Computed values

Crystal  Space group  Case  Method  Remark  Formation enthalpy [eV]
Ti3NbC2Si2  Pmm2  neutral Si_Nb, 32-atom cell, chemical potentials of the pure elements  DFT (PBEsol)  -  0.31
B3N2P  Cm  neutral P vacancy (site 2 of 2), 36-atom cell, from the pure elements  PBE+D3(BJ)  doubtful: it includes the strain energy of another functional's geometry  2.48
gallium(II) telluride  -  neutral v_Ga in a sheet, +2.4% in-plane biaxial strain, 36-atom supercell, Te-rich conditions  MACE-MPA-0 (machine-learned potential)  -  1.20
MgCdTe2  R3m  neutral Te vacancy (next to 3 Cd and 1 Mg), 28-atom cell, from the pure elements  r2SCAN+rVV10  doubtful: it includes the strain energy of another functional's geometry  2.94
SnMgP2  I-42d  neutral v_Mg, 32-atom cell, chemical potentials of the pure elements  r2SCAN meta-GGA  -  4.42
PbTiO2S  P4mm  neutral Pb vacancy, 30-atom cell, from the pure elements  DFT (PBE)  -  2.81
GaAl6BP8  I-4m2  neutral B_P (next to 3 Al and 1 Ga), 32-atom cell, chemical potentials of the pure elements  DFT (PBEsol)  -  3.41
ZnHgCdS3  P3m1  neutral Cd_Hg, 24-atom cell, chemical potentials of the pure elements  MACE-MPA-0 (machine-learned potential)  -  -1.04
Pd3In2PCl  R3m  neutral In-on-Cl antisite, 28-atom cell, from the pure elements  DFT (PBE)  doubtful: it includes the strain energy of another functional's geometry  0.82
monoclinic lithium metaborate  -  neutral v_O (3-fold site), 32-atom cell, chemical potentials of the pure elements  DFT-LDA  doubtful: it includes the strain energy of another functional's geometry  6.58
Ta2YLaO8  C2  neutral v_O (site 1 of 4), 24-atom cell, chemical potentials of the pure elements  AM05  doubtful: it includes the strain energy of another functional's geometry  6.26
Pd2SrAs2  I4/mmm  neutral As_Pd, 25-atom cell, chemical potentials of the pure elements  SevenNet-l3i5 (machine-learned potential)  doubtful: the cell's symmetry or starting geometry may have kept it from a lower structure  1.61
NBT  R3  neutral Bi_Ti (6-fold site), 40-atom cell, chemical potentials of the pure elements  DFT (PBEsol)  -  7.64
Ca3VCAs2  P-6m2  neutral As vacancy, 28-atom cell, from the pure elements  r2SCAN meta-GGA  doubtful: it includes the strain energy of another functional's geometry  0.79
defect chalcopyrite cadmium gallium telluride  -  neutral v_Ga (site 2 of 2), 35-atom cell, chemical potentials of the pure elements  DFT (PBE)  -  2.32
Sr2H3I  P-3m1  neutral v_I, 24-atom cell, chemical potentials of the pure elements  SevenNet-l3i5 (machine-learned potential)  -  2.80
Cd2SeTe  P3m1  neutral Se-on-Cd antisite (next to 1 Se and 3 Te), 36-atom cell, from the pure elements  DFT (PBEsol)  doubtful: it includes the strain energy of another functional's geometry  1.95
BiSb3Se2Te4  Cm  neutral v_Te (site 4 of 4), 30-atom cell, chemical potentials of the pure elements  r2SCAN+rVV10  doubtful: it includes the strain energy of another functional's geometry  1.58
ordered Sc0.5Al0.5N  P-4m2  neutral v_Sc, 32-atom cell, chemical potentials of the pure elements  DFT (PBEsol)  doubtful: it includes the strain energy of another functional's geometry  9.09
zinc-blende boron monophosphide  -  neutral P_B, P-rich limit, 54-atom supercell  SCAN  doubtful: it includes the strain energy of another functional's geometry  2.82
Al2Hf6CN  C2/m  neutral Al_Hf (next to 1 C and 1 N), 30-atom cell, chemical potentials of the pure elements  DFT (PBEsol)  -  1.58
ordered ZnS0.75Se0.25  P3m1  neutral v_Zn (site 2 of 4), 32-atom cell, chemical potentials of the pure elements  PET-OMat-S (machine-learned potential)  -  3.46
hexagonal zinc telluride  P6_3mc  neutral v_Zn, Zn-rich limit, 36-atom supercell  PET-OMAD-S (machine-learned potential)  -  2.08
SnSi5Ge5C  Pm  neutral Cu_i, 24-atom cell, chemical potentials of the pure elements  DFT (PBEsol)  -  0.17